BeAs2 (C2/c, No. 15); LAK; effective mass of electrons: 0.41 m_0